CeNi2Al3 (P6/mmm), Sr substituting for Ce, 1 in 6 | r²SCAN+rVV10+SOC | density of states within about 0.4 eV of the Fermi level: 1.134 states/eV per atom
ScCu2Al3 (P6/mmm) | WC | density of states within about 0.4 eV of the Fermi level: 0.312 states/eV per atom
Ru6CoCuAl8 (P4/mmm) | r²SCAN (remark: doubtful) | density of states within about 0.4 eV of the Fermi level: 0.532 states/eV per atom
Sc3In2Te6 (C2/m, #12) | HSE | density of states within about 0.4 eV of the Fermi level: 0.221 states/eV per atom
RhGaSb (F-43m, #216), neutral point defect v_Sb, supercell of 24 atoms | OFR2 | density of states within about 0.4 eV of the Fermi level: 0.499 states/eV per atom
Y2ScNiCu2Al3 (Amm2, #38), neutral point defect Sc_Y, supercell of 36 atoms | r²SCAN+rVV10+SOC | density of states within about 0.4 eV of the Fermi level: 0.672 states/eV per atom
Nb4WC2N3 (P3m1), Si substituting for C (site 2 of 2), 25% Si | r²SCAN | density of states within about 0.4 eV of the Fermi level: 0.318 states/eV per atom
Magnéli phase Ti6O11 (P-1), S substituting for O (site 3 of 11), 1 in 22 | r²SCAN | density of states within about 0.4 eV of the Fermi level: 0.326 states/eV per atom | spin polarisation near the Fermi level: 55.10 % | net spin moment of the cell: 4 μB | largest spin moment on one atom: 0.466 μB
MAX-phase Nb2GaC, point defect F_C, 1 out of 8 | HISS | density of states within about 0.4 eV of the Fermi level: 0.281 states/eV per atom
La2RhPtZn4 (Amm2), neutral Pt vacancy, 32-atom cell | HSE | density of states within about 0.4 eV of the Fermi level: 0.392 states/eV per atom
MnCo2Ge (Fm-3m), Al substituting for Mn, 1 in 8 | r²SCAN | density of states within about 0.4 eV of the Fermi level: 0.371 states/eV per atom | net spin moment of the cell: 36.3 μB | largest spin moment on one atom: 3.284 μB
Nb3Cu2 (I4/mmm, #139), point defect Hf_Nb (next to 2 Cu and 12 Nb), 1 out of 15 | AM05 | density of states within about 0.4 eV of the Fermi level: 0.656 states/eV per atom